At the HSE level, FeGaF₆ (R3̄) shows a calculated energy band gap of 5.24 eV. According to r²SCAN+U, FeRe₃O₁₂ (I2₁3) has a formation enthalpy of -1.77 eV per atom. According to r²SCAN, LiCuO₂ (C2/m) has a D_calc of 4.58 g cm⁻³, a decomposition energy (negative if stable) of 26 meV/atom and a cohesive energy of 4.04 eV per atom. According to r²SCAN+U, CoSnF6 (R-3) has an incompressibility of 25 GPa. At the r²SCAN level, Na₂SiSe₃ (Ama2) shows a calculated energy band gap of 0.99 eV. In the lab, CsPbCl3 (Pm-3m) shows a density of 4.168 g/cm³ (cubic perovskite, 323 K, X-ray density). According to r²SCAN, cubic CsPbCl3 (Pm-3m) has a D_calc of 4.06 g cm⁻³ and a cohesive energy of 3.25 eV per atom. According to GGA-PBE, V3Rh (Pm-3n) has a net magnetization of 0.00 μB per atom. According to r²SCAN+rVV10, AgBi₂O₂I₃ (P4/nmm) has a formation enthalpy of -0.88 eV per atom.